Simulation summary

## HfTi₂C (Cmmm, no. 65), (1 0 0) slab, film thickness 6.9 Å
r2SCAN results
surface energy per unit area: 1.97 J m-2

## BeZn₂SeTe₂ (P3m1, no. 156), (112̄0) slab, film thickness 6.1 Å
PBEsol results
surface energy per unit area: 0.39 J m-2